Calculated properties

Within rev-vdW-DF2, N(CH3)2 on Si-terminated tetragonal WSi2(112) (remark: this method missed its lab check) is found to have a formation energy referenced to gas-phase CH4, NH3 and H2 of 0.57 eV.

Within RPBE//rev-vdW-DF2, adsorbed C atom on Ru(10-11) (remark: the same calculation in rev-vdW-DF2 missed its lab check) is found to have a formation energy ΔEf with respect to gaseous CH4 and H2 of 0.89 eV.

an extra hydrogen atom in an interstitial position near the boundary between HfO2/SiO2 and the (001) face of Si0.75Ge0.25 strained to match silicon (1.0 Å into the Si0.75Ge0.25 from interface 1, the upper (001) face of Si0.75Ge0.25 against SiO2, bonded to 2 Si at charge +1, bonded to 1 Si at charge -1, Fermi level at the VBM of Si0.75Ge0.25, against H2 molecules) was studied in HISS (remark: one site in one model; probably a metastable form; its depth differs with its charge; not checked against measurements), where its E^f (q = -1) equals 1.99 eV.

Ti(N(CH3)2)Cl adsorbed on Si-terminated C54-TiSi2(111) was studied in r²SCAN+rVV10//rev-vdW-DF2 (remark: the same calculation in rev-vdW-DF2 missed its lab check), where its energy of formation from Ti(s), CH4(g), NH3(g), HCl(g) and H2(g) equals -1.35 eV.